Calculated properties

Task: estimate the r²SCAN result for the (10-11) surface of CoPt2Cu2 in R-3m (4.6 Å film).
Answer: average DOS within approximately ±0.2 eV of the Fermi level 0.563 states/eV per atom, spin polarisation of the electronic states near the Fermi level -37.39 % and largest local spin magnetic moment μ_spin 2.280 μ_B